the reaction AlH(dmap)* → AlH* + dmap* on Al/Ni-terminated NiAl(110), dmap: 1-dimethylamino-2-propoxide by rev-vdW-DF2 (remark: this method puts whole depositions too far uphill) → reaction energy with each species adsorbed separately 0.90 eV